Pa3NaRb4Se8 [R-3m] by r2SCAN+rVV10 -> E_above_hull 21 meV/atom, cohesion energy 4.50 eV per atom, ρ_calc 5.57 g cm⁻³, DFT+SOC formation energy -1.583 eV per atom